## 1T-HfS2, point defect P(S), under -1% of biaxial strain in the (0001) plane, 1 in 18
PBE+D3(BJ) results
lattice constant a: 3.569 Å
lattice constant c: 5.679 Å
mean distance from the doped site to its 3 nearest neighbours: 2.554 Å
change in volume per atom: -1.710 %

## Ge7Si5 (No. 146), point defect As(Si) (site 1 of 5), 1 in 10
r²SCAN results
lattice constant a: 6.824 Å
lattice constant c: 19.43 Å
mean distance from the doped site to its 4 nearest neighbours: 2.478 Å
change in volume per atom: 1.068 %

## molybdenite (MoS2) (No. 194), point defect Ta(Mo), 1 in 8
PBE+D3(BJ) results
lattice constant a: 3.176 Å
lattice constant c: 11.92 Å
mean distance from the doped site to its 6 nearest neighbours: 2.430 Å
change in volume per atom: 0.490 %

## Mg2SnSiN4 (No. 82), point defect In(Mg) (site 1 of 2), under +3% of biaxial strain in the (001) plane, 10% In
GGA-PBEsol results
lattice constant a: 4.852 Å
lattice constant c: 8.558 Å
mean distance from the doped site to its 4 nearest neighbours: 2.239 Å
change in volume per atom: 1.857 %

## GeSi2N4 (No. 6), point defect C(N) (site 4 of 8), 6.25% C
GGA-PBEsol results
lattice constant a: 7.769 Å
lattice constant b: 2.980 Å
lattice constant c: 7.765 Å
mean distance from the doped site to its 3 nearest neighbours: 1.830 Å
change in volume per atom: 1.138 %

## Li2AuP (No. 194), point defect Mg(Au), 25% Mg
GGA-PBE results
lattice constant a: 4.292 Å
lattice constant c: 7.908 Å
mean distance from the doped site to its 3 nearest neighbours: 2.583 Å
change in volume per atom: 1.448 %

## GaBP2 (No. 156), point defect Zn(Ga), 1 in 9
GGA-PBEsol results
lattice constant a: 3.464 Å
lattice constant c: 5.934 Å
mean distance from the doped site to its 4 nearest neighbours: 2.252 Å
change in volume per atom: -0.876 %

## NbWSe4 (No. 51), point defect As(Se) (next to 1 Nb and 2 W), 1 in 16
PBE+D3(BJ) results
lattice constant a: 12.56 Å
lattice constant b: 3.346 Å
lattice constant c: 5.803 Å
mean distance from the doped site to its 3 nearest neighbours: 2.563 Å
change in volume per atom: -0.577 %

## corundum-type In2O3 (R-3c), Zn substituting for In, 1 in 12
GGA-PBEsol results
lattice constant a: 5.489 Å
lattice constant c: 14.50 Å
mean distance from the doped site to its 6 nearest neighbours: 2.121 Å
change in volume per atom: -1.410 %

## ZnS, (110) thin film, about 10 Å thick
GGA-PBEsol results
lattice constant a: 3.786 Å
lattice constant b: 5.355 Å
mean distance to the nearest neighbour: 2.278 Å
height between the outermost atoms: 7.855 Å

## GaZnInO4 (No. 160)
r²SCAN results
lattice constant a: 3.311 Å
lattice constant c: 25.76 Å

## In3NPAs (P3m1)
GGA-PBE results
lattice constant a: 4.042 Å
lattice constant c: 10.06 Å
density: 5.417 g/cm³
mean distance to the nearest neighbour: 2.397 Å
shortest distance between two atoms: 2.174 Å